First-principles data

## HfZrO4 (Pc), -1% biaxial strain in the (010) plane
DFT-PBEsol results
hole effective mass (harmonic mean over directions): 2.071 m_e
strain energy: 3.118 meV/atom
mean in-plane normal stress in the tension-positive convention: -4.179 GPa

## BiTeCl (P63mc), +4.5% biaxial strain in the (0001) plane, other dimensions held
PBE+D3(BJ) results
remark: without LO-TO splitting
highest phonon wavenumber at q = 0 (without LO–TO splitting): 172 cm^-1